{"compound": "NaAlVO4F", "space_group": "C2/c", "method": "r2SCAN+rVV10", "ρ [g/cm^3]": 3.37, "formation energy with respect to competing phases [meV/atom]": -35, "cohesive energy [eV per atom]": 5.73}
{"compound": "Bi1 O7 Sr4", "space_group": "P21", "method": "HSE06", "theoretical Eg [eV]": 2.40}